Calculated properties

| Crystal | Symmetry | Functional | Calculated band gap [eV] |
|---|---|---|---|
| ZrTiSi2Se2 | P4mm | DFT-HSE06 | 0.0 |
| Ag3PO4 | P-43m | WC | 0.0 |